Calculated properties

formula, symmetry, case, method, remark, surface energy γ [J m-2], experiment
tetragonal Ba5Ga (110) surface, P4/mmm, 11.7 Å film, GGA-PBEsol, -, 0.39, -
AlB2-type HfB2, P6/mmm, "(11-20) surface, 9.4 Å film", MACE-MPA-0 (machine-learned potential), -, 3.01, -
Sc2ZrO, P63/mmc, "(11-20) surface, 6.3 Å film", HSE, doubtful: it includes the strain energy of another functional's geometry, 1.37, -
cubic Co (111) surface, Fm-3m, 6.0 Å film, MEAM (force field), -, 1.92, "Co (Fm-3m): mean surface energy 2.282 J/m² (high temperature, near melting point)"
HgZn2SSe2, I-4m2, "(100) surface, 8.0 Å film", HSE, -, 0.27, -
orthorhombic WAg (100) surface, Cmme, 4.7 Å film, r2SCAN+SOC, -, 1.85, -
rhombohedral MgZr2N (11-20) surface, R3m, 9.8 Å film, DFT-LDA, doubtful: it includes the strain energy of another functional's geometry, 1.79, -
orthorhombic NiBi (100) surface, Cmcm, 7.4 Å film, HSE03+SOC, doubtful: it includes the strain energy of another functional's geometry, 0.73, -
Zr2Co2Al, Immm, "(010) surface, 7.8 Å film", r²SCAN, -, 2.18, -
Sr2InAs2, Cmc21, "(100) surface, 6.5 Å film", r²SCAN, doubtful: it includes the strain energy of another functional's geometry, 0.61, -
YCoRuGe2, I-4m2, "(100) surface, 8.1 Å film", MACE-MPA-0 (machine-learned potential), -, 1.63, -
cubic CdPo (110) surface, F-43m, 11.8 Å film, GGA-PBEsol, -, 0.22, -
hexagonal MgSn5 (10-10) surface, P-62m, 14.8 Å film, r²SCAN, -, 0.22, -
tetragonal LaFeSi3 (100) surface, I4mm, 8.3 Å film, r²SCAN, "doubtful: the cells may be in different spin or electronic states, so their differences needn't come from the stated change", 1.36, -
CrIrCo2, Cmcm, "(110) surface, 8.8 Å film", r²SCAN, doubtful, 3.03, -
tetragonal ordered Hf0.5Ti1.5CN (110) surface, P4mm, 10.9 Å film, GGA-PBEsol, -, 1.47, -